First-principles data

Ni3CuAl2 (space group P4/mmm), (110) surface, 8.2 Å film by HSE06 => density of states within about 0.2 eV of the Fermi energy 0.391 states/eV per atom
Nb2Te (space group P4/nmm), sheet, 1 layer by r2SCAN+D3(BJ)-ATM => density of states within about 0.2 eV of the Fermi energy 0.686 states/eV per atom
NiBiTe (space group Pmn2_1) by PBEsol => density of states within about 0.2 eV of the Fermi energy 0.591 states/eV per atom, modulus of rigidity (Hill average) 36.24 GPa, modulus of elasticity (Hill average) 95.49 GPa, Poisson's ratio (Hill) 0.317, polycrystalline longitudinal sound velocity 3.741 km s⁻¹, aggregate shear-wave velocity V_S 1.935 km s⁻¹
ScZr4N4 (space group I4/m), (001) surface, 4.5 Å film by r2SCAN+SOC => density of states within about 0.2 eV of the Fermi energy 0.416 states/eV per atom
4H-Ag (space group P63/mmc), (11-20) surface, 7.2 Å film by HSE03 (remark: doubtful) => density of states within about 0.2 eV of the Fermi energy 0.168 states/eV per atom
BaIrRhP2 (space group I-4m2), (100) surface, 3.9 Å film by HISS => density of states within about 0.2 eV of the Fermi energy 0.859 states/eV per atom
half-Heusler YbPtSb by r²SCAN (remark: doubtful) => density of states within about 0.2 eV of the Fermi energy 5.894 states/eV per atom, average electron speed at the Fermi level 0.548 10⁵ m/s
TiNb2Mo3 (space group P4/mmm), (110) surface, 4.5 Å film by BEEF-vdW => density of states within about 0.2 eV of the Fermi energy 1.499 states/eV per atom
CaAl4 (space group I4/mmm), (100) surface, 8.6 Å film by r2SCAN+D4 (remark: doubtful) => density of states within about 0.2 eV of the Fermi energy 0.354 states/eV per atom
Ag2CuZn3 (space group Cmmm), (010) surface, 19.0 Å film by HSE12 => density of states within about 0.2 eV of the Fermi energy 0.213 states/eV per atom
CoCu2Al (space group R3m), (11-20) surface, 7.8 Å film by HSE06 => density of states within about 0.2 eV of the Fermi energy 0.224 states/eV per atom, DOS spin polarization near E_F 2.32 %, maximum site-projected spin moment 1.985 μ_B
Cu8Al (space group I4/mmm), (100) surface, 7.6 Å film by r²SCAN (remark: doubtful) => density of states within about 0.2 eV of the Fermi energy 0.282 states/eV per atom
SrAgIn2Sn (space group I4mm), (100) surface, 6.9 Å film by BEEF-vdW => density of states within about 0.2 eV of the Fermi energy 0.433 states/eV per atom
ScHfIrCo (space group F-43m), (110) surface, 9.0 Å film by PBEsol => density of states within about 0.2 eV of the Fermi energy 0.599 states/eV per atom, DOS spin polarization near E_F -3.02 %, maximum site-projected spin moment 0.412 μ_B
Mg2YAs2 (space group P-3m1), (10-11) surface, 13.1 Å film by LDA => density of states within about 0.2 eV of the Fermi energy 0.385 states/eV per atom
BaCa2Mg2In2 (space group R-3m), (11-20) surface, 12.7 Å film by r²SCAN => density of states within about 0.2 eV of the Fermi energy 0.710 states/eV per atom
Ni2CuAl4 (space group Amm2) by HSE06 => density of states within about 0.2 eV of the Fermi energy 0.251 states/eV per atom
Sc4HfPd5 (space group P4/mmm), (101) surface, 12.8 Å film by HSE06 => density of states within about 0.2 eV of the Fermi energy 0.501 states/eV per atom
Ni2ZnAl2 (space group P-3m1), (0001) surface, 14.6 Å film by LDA => density of states within about 0.2 eV of the Fermi energy 0.476 states/eV per atom
MgNi2In (space group P63/mmc) by PBEsol => density of states within about 0.2 eV of the Fermi energy 0.608 states/eV per atom, modulus of rigidity (Hill average) 47.70 GPa, modulus of elasticity (Hill average) 125.7 GPa, C11 181.3 GPa, C12 78.28 GPa, C13 64.88 GPa
SrNi2Si (space group Pmmn), (100) surface, 4.0 Å film by SG4 => density of states within about 0.2 eV of the Fermi energy 0.434 states/eV per atom
IrRhZnSn, thin (110)-oriented layer, about 9 Å thick, with Co for the outermost Ir by HSE06 => density of states within about 0.2 eV of the Fermi energy 0.239 states/eV per atom, DOS spin polarization near E_F -22.88 %, maximum site-projected spin moment 1.844 μ_B
Ir2Co2NiAl5, (110) film, about 8 Å thick ({101} on the underlying tetragonal axes), with Si for the outermost Al by vdW-DF3-opt2 => density of states within about 0.2 eV of the Fermi energy 0.498 states/eV per atom
CeCu2Si2, thin (100)-oriented layer, about 8 Å thick, with La for the outermost Ce by r²SCAN => density of states within about 0.2 eV of the Fermi energy 0.704 states/eV per atom